DFT results

With HSE, we obtain for Hf_Zr (6-fold site) in monoclinic zirconium iron antimonide (Zr10FeSb5) (No. 5) (1 in 20) a DOS within ~0.4 eV of EF of 0.524 states/eV per atom and a maximum local spin moment of 3.184 μB.
Calculations on monoclinic Cd2Zn2STe3 (No. 8) with BEEF-vdW (remark: doubtful: the gap is so narrow that the bands may be crossed or inverted) yield a calculated band gap of 0.11 eV.
Calculations on tetragonal Sc-Ru-In compound Sc5Ru4In (No. 123) with r2SCAN+D3(BJ)-ATM yield a ΔEf of -0.64 eV/atom.
Calculations on a (100) slab of monoclinic cesium cadmium indium phosphide (CsCdInP2) (No. 12) (6.8 Å film) with GGA-PBEsol yield an E_vac − E_CBM of 2.65 eV.